First-principles data

PW91 run on SnHgSeTe (space group Pmm2), -3% uniaxial strain along [001], other dimensions held finished: D(E) averaged from about 0.2 eV below to about 0.2 eV above E_F = 0.205 states/eV per atom, mean carrier speed at the Fermi energy = 6.821 10⁵ m/s
TPSS run on La2RuMnO6 (space group Fm-3m) finished: D(E) averaged from about 0.2 eV below to about 0.2 eV above E_F = 0.257 states/eV per atom, spin polarization near the Fermi level = -29.71 %, maximum spin magnetic moment on a single atom = 2.549 μ_B
optB88-vdW run on hafnium titanium carbide (Hf2TiC3) (space group P-3m1, trigonal) finished: D(E) averaged from about 0.2 eV below to about 0.2 eV above E_F = 0.143 states/eV per atom
DFT-LDA run on Au3Ag3Ga2 intermetallic (space group P-6m2, hexagonal) finished: D(E) averaged from about 0.2 eV below to about 0.2 eV above E_F = 0.359 states/eV per atom
RPBE run on PbHCl (space group P63/mmc, hexagonal) (remark: doubtful) finished: D(E) averaged from about 0.2 eV below to about 0.2 eV above E_F = 0.077 states/eV per atom
r²SCAN run on ThRu2 intermetallic (space group Fd-3m, cubic) (remark: doubtful: the average over energy may be far from the value at the Fermi level itself, and can even change the other way) finished: D(E) averaged from about 0.2 eV below to about 0.2 eV above E_F = 1.185 states/eV per atom
SCAN run on Pt3Hg3Ga2 intermetallic (space group Pm, monoclinic) finished: D(E) averaged from about 0.2 eV below to about 0.2 eV above E_F = 0.359 states/eV per atom
AM05 run on TaNb3C2N2 (space group C2/m, monoclinic), biaxial ε_∥ = +1.5%, (100) plane finished: D(E) averaged from about 0.2 eV below to about 0.2 eV above E_F = 0.348 states/eV per atom, strain energy = 8.255 meV atom⁻¹, mean biaxial stress (tension positive) = 7.939 GPa
DFT-LDA run on HfSeTe (space group P-6m2) finished: D(E) averaged from about 0.2 eV below to about 0.2 eV above E_F = 0.381 states/eV per atom
LAK run on copper antimony diselenide (CuSbSe2) (space group R3m, rhombohedral), 2 GPa finished: D(E) averaged from about 0.2 eV below to about 0.2 eV above E_F = 0.405 states/eV per atom, mean carrier speed at the Fermi energy = 4.000 10⁵ m/s
GGA-PBEsol run on cobalt nickel silicide (CoNiSi2) (space group Pmn21, orthorhombic) finished: D(E) averaged from about 0.2 eV below to about 0.2 eV above E_F = 0.348 states/eV per atom
GGA-PBE run on indium gallium aluminum selenide (In2GaAlSe6) (space group R3, rhombohedral) (remark: doubtful) finished: D(E) averaged from about 0.2 eV below to about 0.2 eV above E_F = 0.020 states/eV per atom
rSCAN run on hafnium titanium silicide (HfTiSi2) (space group Pmn21, orthorhombic) finished: D(E) averaged from about 0.2 eV below to about 0.2 eV above E_F = 0.257 states/eV per atom
DFT-LDA run on As2P5I3 (space group Cm, monoclinic) (remark: doubtful) finished: D(E) averaged from about 0.2 eV below to about 0.2 eV above E_F = 0.261 states/eV per atom
r2SCAN+rVV10 run on NbReSe4 (space group P-6m2) finished: D(E) averaged from about 0.2 eV below to about 0.2 eV above E_F = 0.742 states/eV per atom
GGA-PBEsol run on SnCuPF (space group P4/mmm, tetragonal) finished: D(E) averaged from about 0.2 eV below to about 0.2 eV above E_F = 0.140 states/eV per atom
BLYP run on AlTa3 intermetallic (space group R-3m, rhombohedral) finished: D(E) averaged from about 0.2 eV below to about 0.2 eV above E_F = 0.827 states/eV per atom, mean carrier speed at the Fermi energy = 4.496 10⁵ m/s
vdW-DF-C09 run on zirconium tungsten carbide (Zr4WC5) (space group R-3m, rhombohedral) finished: D(E) averaged from about 0.2 eV below to about 0.2 eV above E_F = 0.243 states/eV per atom
GGA-PBE run on TaW3 intermetallic (space group P2/m, monoclinic) finished: D(E) averaged from about 0.2 eV below to about 0.2 eV above E_F = 0.348 states/eV per atom, mean carrier speed at the Fermi energy = 7.511 10⁵ m/s
TPSS run on RuRhAl2 intermetallic (space group P4/mmm, tetragonal), uniaxial strain ε = +1% along [110] finished: D(E) averaged from about 0.2 eV below to about 0.2 eV above E_F = 0.425 states/eV per atom, mean carrier speed at the Fermi energy = 5.265 10⁵ m/s
GGA-PBEsol run on tungsten molybdenum nitride (WMoN2) (space group P-3m1, trigonal), biaxial ε_∥ = +1.6%, (0001) plane finished: D(E) averaged from about 0.2 eV below to about 0.2 eV above E_F = 0.436 states/eV per atom, mean carrier speed at the Fermi energy = 7.272 10⁵ m/s, strain energy = 10.86 meV atom⁻¹, mean biaxial stress (tension positive) = 10.84 GPa
DFT-LDA run on Hf2Nb3 intermetallic (space group Fmmm, orthorhombic) finished: D(E) averaged from about 0.2 eV below to about 0.2 eV above E_F = 1.602 states/eV per atom
rSCAN run on W3Re intermetallic (space group P4/mmm, tetragonal) finished: D(E) averaged from about 0.2 eV below to about 0.2 eV above E_F = 0.609 states/eV per atom, mean carrier speed at the Fermi energy = 5.799 10⁵ m/s
r²SCAN run on elemental iron (Fe) (space group Fm-3m, cubic), biaxial ε_∥ = +4.5%, (110) plane finished: D(E) averaged from about 0.2 eV below to about 0.2 eV above E_F = 0.781 states/eV per atom, mean carrier speed at the Fermi energy = 4.306 10⁵ m/s, spin polarization near the Fermi level = -67.28 %, maximum spin magnetic moment on a single atom = 2.707 μ_B [observed: unstrained Fe (γ, Fm-3m): ordered moment = 0.7 μB (for Fe, neutron diffraction)]